| Formula | Symmetry | Functional | ΔE_f [eV atom⁻¹] |
|---|---|---|---|
| Sc2MgCu2Au2Al | P-4m2 | r²SCAN | -0.54 |
| Sc2MgNi3 | P4/mmm | r²SCAN | -0.35 |
| La4AgCu6S10 | P-1 | r²SCAN | -1.34 |
| C26H34N2O4 | P1 | r²SCAN+rVV10 | -0.14 |